When Lu1 O3 (Cmcm, #63) ((001) plane strained biaxially by -1%) is calculated with HSE06, the calculated band gap is 0.0 eV.
We ran PBEsol on Mg1 Si1 (Pnma, #62) and found that its E_f is -0.1 eV atom⁻¹.
We ran r2SCAN on Co1 H6 La1 (R3̄m, #166) ((0001) plane strained biaxially by -0.5%) and found that its strain perpendicular to the (0001) plane is 0.310 %.
We ran HSE06 on Ca2AgAl7 (P-4m2) (on the lattice of La2AgAl7) and found that its average DOS within approximately ±0.2 eV of the Fermi level is 0.220 states/eV per atom.